Simulation summary

Task: estimate the DD-PBE0 on HSE06 geometries result for Mn on Hf's site in monoclinic HfO2 (P21/c) (charge 0, spin 3/2, about C1 symmetry, nucleus: Mn with 6 O at 1.84 to 2.16 Å, part of the defect and with the most spin) (remark: transition-metal guests' couplings missed their lab check; the orbital term is left out, and may be large).
Answer: isotropic ⁵⁵Mn HFC a<sub>iso</sub> -126 MHz and A<sub>aniso</sub>(⁵⁵Mn) (A∥ = A<sub>iso</sub> + 2A_aniso) 5.07 MHz

Q: What does PBEsol on HSE06 geometries give for a Mn-for-Si substitution (Mn<sub>Si</sub>) in 4H-SiC (4H polytype, charge +1, spin 1, on the hexagonal site of Si, about C3v symmetry, nucleus: Mn with 4 C at 1.91 to 1.92 Å, part of the defect and with the most spin) (remark: transition-metal guests' couplings missed their lab check; may be spin-contaminated; the orbital term is left out, and may be large)?
A: The isotropic ⁵⁵Mn HFC a<sub>iso</sub> is -75.7 MHz and the A<sub>aniso</sub>(⁵⁵Mn) (A∥ = A<sub>iso</sub> + 2A_aniso) is 1.47 MHz.